First-principles data

r2SCAN+SOC predicts that W8Ru (I4/mmm) has a density of states within about 0.2 eV of the Fermi level of 0.691 states/eV per atom.